Calculated properties

According to ωB97M-V/SMD//B3LYP-D4, the aqueous cleavage of the Ge-O bond of Ge(OH)3-OSiH3 (a cluster model of SiGe's oxide) by HF2⁻ with NH4⁺ (3 further explicit waters, etchant at 1 mol/L, its parts already together, associative path) (remark: this method missed its lab check; the vibrations don't confirm a saddle) has a ΔG‡ for Ge-O bond cleavage via TS3 measured from the separated reactants at 25 °C of 28.6 kJ mol⁻¹.

According to r2SCAN-D4/SMD//B3LYP-D4, Si-O bond breaking (Sn silicate cluster: Si(OH)3-OSn(OH)3, etchant: H3PO4, solvent: water) (3 further explicit waters, etchant at 1 mol/L, associative path) (remark: this method missed its lab check; in ωB97M-V/SMD it lies below a neighboring minimum, so is no barrier from that side; includes the metal's uptake of water; the metal may hold too few waters; forms with a further bridge, which can be much lower, were left out) has a G_rel of the 3rd TS (H transfer, T = 25 °C, zero at separated reactants) of -8.4 kJ mol⁻¹, a free energy of the H-transfer transition state TS4 relative to the isolated reactants at 25 °C of -11.1 kJ mol⁻¹ and a Gibbs energy at 25 °C of the fifth transition state, in which the silicon–oxygen bond breaks, measured from the separate reactants of -4.8 kJ mol⁻¹.

According to ωB97M-V/SMD//B3LYP-D4, the aqueous cleavage of the Si-O bond of Si(OH)3-OSiH3 (a cluster model of SiO2) by water (helped by acetic acid) (3 further explicit waters, etchant at 1 mol/L, associative path) (remark: this method missed its lab check; in ωB97M-V/SMD it lies below a neighboring minimum, so is no barrier from that side) has a G_rel of the 3rd TS (H transfer, T = 25 °C, zero at separated reactants) of 75.7 kJ mol⁻¹.

According to r2SCAN-D4/SMD//B3LYP-D4, the aqueous reaction Si(NH2)F2-NH2 + F⁻ (Si–N cleavage, SiN_x cluster model) (3 further explicit waters, etchant at 1 mol/L, associative path) (remark: this method missed its lab check; in ωB97M-V/SMD it lies below a neighboring minimum, so is no barrier from that side) has a G(TS3, 2 H transfers) − ΣG(isolated reactants) at 25 °C of 10.0 kJ mol⁻¹.

At the ωB97M-V/C-PCM//B3LYP-D4 level, Ge–O bond cleavage in Ge(OH)2F-OSiH3 (a cluster model of SiGe oxide) by aqueous HF2⁻ (3 further explicit waters, etchant at 1 mol/L, associative path) (remark: this method missed its lab check; in ωB97M-V/SMD it lies below a neighboring minimum, so is no barrier from that side) shows a G_rel of the 3rd TS (H transfer, T = 25 °C, zero at separated reactants) of -12.1 kJ mol⁻¹.

According to r2SCAN-D4/SMD//B3LYP-D4, the aqueous cleavage of the Ge-O bond of Ge(OH)3-OGeH3 (a cluster model of GeO2) by H2O2 (keeping its O-O bond) (3 further explicit waters, etchant at 1 mol/L, associative path) (remark: this method missed its lab check; in ωB97M-V/SMD it lies below a neighboring minimum, so is no barrier from that side) has a G_rel of the 3rd TS (H transfer, T = 25 °C, zero at separated reactants) of 32.9 kJ mol⁻¹.

At the LC-ωPBE-D3(BJ)/SMD//B3LYP-D4 level, Si-Si bond cleavage in Si(SiH3)(OH)2-SiH3 (a cluster model of silicon) by HF2⁻ in aqueous solution (3 further explicit waters, etchant at 1 mol/L, associative path) (remark: this method missed its lab check; in ωB97M-V/SMD it lies below a neighboring minimum, so is no barrier from that side) shows a G_rel of the 3rd TS (H transfer, T = 25 °C, zero at separated reactants) of 54.9 kJ mol⁻¹.

According to LC-ωPBE-D3(BJ)/SMD//B3LYP-D4, the Si–Si bond-breaking reaction between OH⁻ and SiH(GeH3)2-SiH3, a cluster model for SiGe, in water (3 further explicit waters, etchant at 1 mol/L, associative path) (remark: this method missed its lab check; in ωB97M-V/SMD it lies below a neighboring minimum, so is no barrier from that side) has a G_rel of the 3rd TS (H transfer, T = 25 °C, zero at separated reactants) of 60.8 kJ mol⁻¹.

According to PBE0-D3(BJ)/SMD//B3LYP-D4, HF/H3PO4-induced Si–O scission in SiF3-OSi(OH)3 (a cluster mimicking SiO2) in aqueous medium (3 further explicit waters, etchant at 1 mol/L, its parts already together, associative path) (remark: this method missed its lab check; in ωB97M-V/SMD it lies below a neighboring minimum, so is no barrier from that side) has a G_rel of the 3rd TS (H transfer, T = 25 °C, zero at separated reactants) of 15.5 kJ mol⁻¹ and a free energy of the H-transfer transition state TS4 relative to the isolated reactants at 25 °C of 32.0 kJ mol⁻¹.

At the r2SCAN-D4/SMD//B3LYP-D4 level, the aqueous cleavage of the Ge-O bond of GeH(GeH3)2-OH (a cluster model of germanium) by HF2⁻ (3 further explicit waters, etchant at 1 mol/L, associative path) (remark: this method missed its lab check; no saddle was found, so a constrained structure stands in for it) shows a ΔG‡ for Ge-O bond cleavage via TS3 measured from the separated reactants at 25 °C of 28.4 kJ mol⁻¹.

According to LC-ωPBE-D3(BJ)/SMD//B3LYP-D4, the Si-O bond-breaking step in wet etching of low-k OSG (modeled by the Si(CH3)(OH)2-OSiH3 cluster) by HF plus H3O⁺ in water (3 further explicit waters, etchant at 1 mol/L, its parts already together, associative path) (remark: this method missed its lab check; in ωB97M-V/SMD it lies below a neighboring minimum, so is no barrier from that side) has a free energy of the third transition state (Si-O bond breaking with hydrogen transfer) with respect to the isolated reactants at 25 °C of 44.7 kJ mol⁻¹.

At the ωB97M-V/SMD//B3LYP-D4 level, the aqueous cleavage of the Ge-H bond of GeH(GeH3)2-H (a cluster model of germanium) by water (helped by ethylenediamine) (3 further explicit waters, etchant at 1 mol/L, associative path) (remark: this method missed its lab check; in ωB97M-V/SMD it lies below a neighboring minimum, so is no barrier from that side) shows a G_rel of the 3rd TS (H transfer, T = 25 °C, zero at separated reactants) of 135.4 kJ mol⁻¹.